Computed values

formula; space group; functional; Re εr at 633 nm wavelength; imaginary part of the dielectric constant at a wavelength of 633 nm
tetragonal Al4Au3La2Ge; #115; r²SCAN; 1.4; 18
monoclinic Sc4GeSbSe2; #10; r²SCAN; 6.0; 14